DFT results

monoclinic HfO2 [#14], pair made of substitutional silicon on the hafnium site and interstitial copper (Si_{Hf}–Cu_{i}), charge +2, spin 1/2, about C1 symmetry, nucleus: Cu with 5 O at 1.91 to 2.24 Å, 1 Si at 2.52 Å and 1 Hf at 2.74 Å, part of the defect and with the most spin | r²SCAN on HSE06 geometries (remark: not checked against measurements) | CQ(⁶³Cu): 47.0 MHz